1. bare TiN(100) slab, reaction RuO4 → RuO3* + O* at a full inhibitor layer of isopropanol (bound by iPrOH → C3H7O* + ½ H2; 5.0 per nm²), less one molecule per cell,, 1.78 nm² cell, gas at 10 Pa: transition-state theory on rev-vdW-DF2//r²SCAN+rVV10 (remark: not checked against measurements; from a constrained structure, not a true saddle; its electronic state is in doubt; other bonds change too; with estimated vibrations) log10 of the net rate per site in s⁻¹, ignoring competing reactions (150 °C) 4.3, log10 of the net rate per site in s⁻¹, ignoring competing reactions (250 °C) 4.3, log10 of the net rate per site in s⁻¹, ignoring competing reactions (350 °C) 4.2
2. Si0.5Ge0.5(100), with OH on each dimer's Si and H on its Ge, on alternate sides of the row, reaction Ge-H* + SiMe3(NMe2) → Ge-SiMe3* + HNMe2 (SiMe3(NMe2) = (dimethylamino)trimethylsilane), 1.22 nm² cell, gas at 10 Pa: transition-state theory on r²SCAN+rVV10 (remark: this method missed its lab check on sticking probabilities; one random arrangement of the alloy; with estimated vibrations) log10 of the net rate per site in s⁻¹, ignoring competing reactions (150 °C) -7.7, log10 of the net rate per site in s⁻¹, ignoring competing reactions (250 °C) -6.7, log10 of the net rate per site in s⁻¹, ignoring competing reactions (350 °C) -6.0, log10 of the net rate per site in s⁻¹, ignoring competing reactions (450 °C) -5.4
3. amorphous SiO₂ surface bearing 4.1 OH groups per nm², reaction [C4H9O3P]H* + HfCl4 → [C4H9O3P]HfCl3* + HCl at a full inhibitor layer of butylphosphonic acid (bound by BuPO3H2 + OH* → PC4H10O3* + H2O; 3.4 per nm²), less one molecule per cell,, 1.45 nm² cell, gas at 10 Pa: transition-state theory on ωB97M-V//r²SCAN+rVV10 (remark: not checked against measurements; from a constrained structure, not a true saddle; one patch of a glass that a learned potential made; the constraint may raise the top; the products lie above the transition state; the separated products may be too high; the slab has a lower form; with estimated vibrations) log10 of the net rate per site in s⁻¹, ignoring competing reactions (150 °C) 1.5, log10 of the net rate per site in s⁻¹, ignoring competing reactions (250 °C) 3.9, log10 of the net rate per site in s⁻¹, ignoring competing reactions (350 °C) 4.1
4. NH₂/NH-terminated amorphous Si₃N₄ (4.3 NH₂/nm², 4.3 NH/nm²), reaction [C5H7O2]* + Hf(OtBu)4 → OtBu* + [C5H7O2]Hf(OtBu)3 (Hf(OtBu)4 = tetrakis(tert-butoxo)hafnium) at a full inhibitor layer of acetylacetone (enol) (bound by Hacac + NH2* → C5H7O2* + NH3; 3.4 per nm²), less one molecule per cell,, 1.16 nm² cell, gas at 10 Pa: transition-state theory on ωB97M-V//r²SCAN+rVV10 (remark: not checked against measurements; crowded by its periodic images; from a constrained structure, not a true saddle; its edge-sharing tetrahedra may be unusually reactive; one patch of a glass that a learned potential made; the final products' energy is unknown; the slab has a lower form; with estimated vibrations) log10 of the net rate per site in s⁻¹, ignoring competing reactions (150 °C) -46.6, log10 of the net rate per site in s⁻¹, ignoring competing reactions (250 °C) -39.1, log10 of the net rate per site in s⁻¹, ignoring competing reactions (350 °C) -33.9
5. bare Ru(0001), reaction SiMe2(tBu)(NMe2) → C8H20NSi* + H* (by C-H scission; SiMe2(tBu)(NMe2) = (tert-butyl)(dimethylamino)dimethylsilane), 1.01 nm² cell, gas at 10 Pa: transition-state theory on r²SCAN+rVV10 (remark: this method missed its lab check on sticking probabilities; assumes that the H is carried off) log10 of the net rate per site in s⁻¹, ignoring competing reactions (150 °C) 4.3, log10 of the net rate per site in s⁻¹, ignoring competing reactions (250 °C) 4.3, log10 of the net rate per site in s⁻¹, ignoring competing reactions (350 °C) 4.2, log10 of the net rate per site in s⁻¹, ignoring competing reactions (450 °C) 4.1
6. amorphous Al₂O₃ surface bearing 7.2 OH groups per nm², reaction OH* + APTES → C9H22NO3Si* + H2O (APTES = (3-aminopropyl)triethoxysilane), 1.11 nm² cell, gas at 10 Pa: transition-state theory on optB88-vdW//r²SCAN+rVV10 (remark: r2SCAN+rVV10 missed its lab check on sticking probabilities; a lower path may exist; crowded by its periodic images; one patch of a glass that a learned potential made; the slab has a lower form; with estimated vibrations) log10 of the net rate per site in s⁻¹, ignoring competing reactions (150 °C) -6.2, log10 of the net rate per site in s⁻¹, ignoring competing reactions (250 °C) -2.7, log10 of the net rate per site in s⁻¹, ignoring competing reactions (350 °C) -0.4, log10 of the net rate per site in s⁻¹, ignoring competing reactions (450 °C) 0.5
7. hydroxylated monoclinic ZrO₂ (1̄11) surface with a bridging OH density of 4.5 nm⁻², reaction O-[C5H13O2Si]* + Ru(EtCp)2 → O-Ru(EtCp)* + [C5H13O2Si]EtCp* (Ru(EtCp)2 = bis(ethylcyclopentadienyl)ruthenium) at a full inhibitor layer of trimethoxy(propyl)silane (bound by Si(nPr)(OMe)3 + H* → SiC5H13O2* + CH4O; 2.3 per nm²), less one molecule per cell,, 1.33 nm² cell, gas at 10 Pa: transition-state theory on HSE06-D3(BJ)//r²SCAN+rVV10 (remark: not checked against measurements; the product can fall back, so it assumes a further step that takes 1 s; with estimated vibrations) log10 of the net rate per site in s⁻¹, ignoring competing reactions (150 °C) -47.1, log10 of the net rate per site in s⁻¹, ignoring competing reactions (250 °C) -40.1, log10 of the net rate per site in s⁻¹, ignoring competing reactions (350 °C) -36.1
8. 2×1-reconstructed Ge(100) with both atoms of each dimer terminated by one H apiece, reaction GeCl4 → GeCl3* + Cl*, 1.28 nm² cell, gas at 10 Pa: transition-state theory on r²SCAN+rVV10 (remark: this method missed its lab check on sticking probabilities; from a constrained structure, not a true saddle; the product can fall back, so it assumes a further step that takes 1 s; with estimated vibrations) log10 of the net rate per site in s⁻¹, ignoring competing reactions (150 °C) -8.7, log10 of the net rate per site in s⁻¹, ignoring competing reactions (250 °C) -7.0, log10 of the net rate per site in s⁻¹, ignoring competing reactions (350 °C) -6.9, log10 of the net rate per site in s⁻¹, ignoring competing reactions (450 °C) -7.6
9. bare tungsten(110), reaction Zr(NMe2)4 → C8H23N4Zr* + H* (by C-H scission; Zr(NMe2)4 = tetrakis(dimethylamido)zirconium) at a full inhibitor layer of (dimethylamino)trimethylsilane (bound by SiMe3(NMe2) → SiC5H14N* + ½ H2; 2.0 per nm²), 1.48 nm² cell, gas at 10 Pa: transition-state theory on rev-vdW-DF2//r²SCAN+rVV10 (remark: not checked against measurements; a product has no bond to the surface, and might desorb; an unconfirmed saddle; assumes that the H is carried off; the inhibitors move aside, over an unknown barrier; with estimated vibrations) log10 of the net rate per site in s⁻¹, ignoring competing reactions (150 °C) -10.4, log10 of the net rate per site in s⁻¹, ignoring competing reactions (250 °C) -9.8, log10 of the net rate per site in s⁻¹, ignoring competing reactions (350 °C) -9.4
10. bare C54-TiSi2(001), reaction [C6H6N]* + HfCl4 → Cl* + [C6H6N]HfCl3 at a full inhibitor layer of aniline (bound by aniline → C6H6N* + H*; 4.5 per nm²), 1.57 nm² cell, gas at 10 Pa: transition-state theory on rev-vdW-DF2//r²SCAN+rVV10 (remark: not checked against measurements; from a constrained structure, not a true saddle; the slab has a lower form; with estimated vibrations) log10 of the net rate per site in s⁻¹, ignoring competing reactions (150 °C) -17.7, log10 of the net rate per site in s⁻¹, ignoring competing reactions (250 °C) -14.5, log10 of the net rate per site in s⁻¹, ignoring competing reactions (350 °C) -12.2
11. bare platinum(111), reaction [C5H14NSi]* + Hf(NMe2)4 → NMe2* + [C5H14NSi]Hf(NMe2)3* (Hf(NMe2)4 = tetrakis(dimethylamido)hafnium) at a full inhibitor layer of (dimethylamino)trimethylsilane (bound by SiMe3(NMe2) → SiC5H14N* + ½ H2; 1.8 per nm²), 1.67 nm² cell, gas at 10 Pa: transition-state theory on optB88-vdW//r²SCAN+rVV10 (remark: not checked against measurements; the product can fall back, so it assumes a further step that takes 1 s; with estimated vibrations) log10 of the net rate per site in s⁻¹, ignoring competing reactions (150 °C) -20.2, log10 of the net rate per site in s⁻¹, ignoring competing reactions (250 °C) -19.8, log10 of the net rate per site in s⁻¹, ignoring competing reactions (350 °C) -19.6
12. amorphous HfO₂ surface bearing 6.7 OH groups per nm², reaction O-H* + HfCl4 → O-HfCl3* + HCl at a full inhibitor layer of methanesulfonic acid (bound by MeSO3H + OH* → CH3SO3* + H2O; 4.2 per nm²), less one molecule per cell,, 1.19 nm² cell, gas at 10 Pa: transition-state theory on ωB97M-V//r²SCAN+rVV10 (remark: not checked against measurements; one patch of a glass that a learned potential made; the reference layer relaxed to a lower form; with estimated vibrations) log10 of the net rate per site in s⁻¹, ignoring competing reactions (150 °C) 3.6, log10 of the net rate per site in s⁻¹, ignoring competing reactions (250 °C) 4.1, log10 of the net rate per site in s⁻¹, ignoring competing reactions (350 °C) 3.8
13. bare molybdenum(110), reaction Mo(NtBu)2(NMe2)2 → Mo(NtBu)(NMe2)2* + NtBu* (Mo(NtBu)2(NMe2)2 = bis(tert-butylimido)bis(dimethylamido)molybdenum) at a full inhibitor layer of aniline (bound by aniline → C6H6N* + ½ H2; 2.6 per nm²), less one molecule per cell,, 1.54 nm² cell, gas at 10 Pa: transition-state theory on r²SCAN+rVV10 (remark: not checked against measurements; the product can fall back, so it assumes a further step that takes 1 s; with estimated vibrations) log10 of the net rate per site in s⁻¹, ignoring competing reactions (150 °C) -23.3, log10 of the net rate per site in s⁻¹, ignoring competing reactions (250 °C) -22.5, log10 of the net rate per site in s⁻¹, ignoring competing reactions (350 °C) -22.0
14. bare copper(111), reaction SiH3(NiPr2) → C6H16NSi* + H* (by C-H scission; SiH3(NiPr2) = (diisopropylamino)silane) at a full inhibitor layer of butanethiol (bound by BuSH → C4H9S* + ½ H2; 6.1 per nm²), 1.48 nm² cell, gas at 10 Pa: transition-state theory on optB88-vdW//r²SCAN+rVV10 (remark: not checked against measurements; a surface atom is drawn up, over an unknown barrier; from a constrained structure, not a true saddle; the final products' energy is unknown; with estimated vibrations) log10 of the net rate per site in s⁻¹, ignoring competing reactions (150 °C) -50.0, log10 of the net rate per site in s⁻¹, ignoring competing reactions (250 °C) -40.7, log10 of the net rate per site in s⁻¹, ignoring competing reactions (350 °C) -34.3
15. native cobalt oxide, modelled as wurtzite CoO(0001) with 5.7 bridging OH/nm², reaction MoF6 → MoF5* + F*, 1.40 nm² cell, gas at 10 Pa: transition-state theory on HSE06-D3(BJ)//r²SCAN+rVV10 (remark: r2SCAN+rVV10 missed its lab check on sticking probabilities; a higher saddle may lie on the way; a lower path may exist; a structure isn't fully relaxed; includes a rearrangement of the surface; its electronic state is in doubt; other bonds change too; the saddle may be that of another motion) log10 of the net rate per site in s⁻¹, ignoring competing reactions (150 °C) -0.1, log10 of the net rate per site in s⁻¹, ignoring competing reactions (250 °C) 0.2, log10 of the net rate per site in s⁻¹, ignoring competing reactions (350 °C) 0.4, log10 of the net rate per site in s⁻¹, ignoring competing reactions (450 °C) 0.6
16. amorphous Ta2O5 with 4.7 OH per nm², reaction O-H* + Hf(NMe2)4 → O-Hf(NMe2)3* + HNMe2 (Hf(NMe2)4 = tetrakis(dimethylamido)hafnium), 1.27 nm² cell, gas at 10 Pa: transition-state theory on rev-vdW-DF2//r²SCAN+rVV10 (remark: this method missed its lab check on sticking probabilities; an upper limit; no saddle was found; one patch of a glass that a learned potential made; the slab has a lower form; with estimated vibrations) log10 of the net rate per site in s⁻¹, ignoring competing reactions (150 °C) 4.1, log10 of the net rate per site in s⁻¹, ignoring competing reactions (250 °C) 4.1, log10 of the net rate per site in s⁻¹, ignoring competing reactions (350 °C) 4.0, log10 of the net rate per site in s⁻¹, ignoring competing reactions (450 °C) 4.0
17. amorphous TiO₂ surface bearing 4.1 OH groups per nm², reaction O-H* + MoO2Cl2 → O-MoO2Cl* + HCl at a full inhibitor layer of bis(dimethylamino)dimethylsilane (bound by SiMe2(NMe2)2 + H* → SiC4H12N* + C2H7N; 2.0 per nm²), less one molecule per cell,, 1.46 nm² cell, gas at 10 Pa: transition-state theory on optB88-vdW//r²SCAN+rVV10 (remark: not checked against measurements; one patch of a glass that a learned potential made; with estimated vibrations) log10 of the net rate per site in s⁻¹, ignoring competing reactions (250 °C) 2.1, log10 of the net rate per site in s⁻¹, ignoring competing reactions (400 °C) 1.6, log10 of the net rate per site in s⁻¹, ignoring competing reactions (550 °C) 1.3